Calculated properties

| Formula | Symmetry | Theory | B_0 [GPa] |
|---|---|---|---|
| GeSSe | P3m1 | PBE+D3(BJ) | 39 |
| TiCoNiSi3 | R3m, rhombohedral | PET-OMat-S (machine-learned potential) | 151 |
| TiVC | P3m1, trigonal | MACE-MPA-0 (machine-learned potential) | 201 |
| SrCuN | P63/mmc | MACE-MPA-0 (machine-learned potential) | 79 |
| MgLiBi | P4/nmm, tetragonal | PET-OMat-S (machine-learned potential) | 36 |
| Mn2HfSnO6 | R3, rhombohedral | MACE-MPA-0 (machine-learned potential) | 172 |
| KMgAs | P63mc, hexagonal | DFT (PBEsol) | 25 |
| Ag4TeO5 | P-1, triclinic | SevenNet-l3i5 (machine-learned potential) | 52 |